Computed values

LiO4Br, sheet / HSE06 / ionization energy: 9.69 eV
In5PAs4 (R3m), (11-20) surface, 6.4 Å film / r2SCAN / electron affinity: 4.42 eV
Ge5Si (I-4m2), (100) surface, 8.1 Å film, hydrogen-capped / PBE / distance between the film's outermost nuclei other than H: 5.996 Å / shortest distance between two atoms other than H: 2.415 Å
GeSi2 (P3m1, trigonal), substitutional As impurity at the Si site (As_{Si}) (site 1 of 8), substitution level 1/32 / LDA / substitution energy: 0.39 eV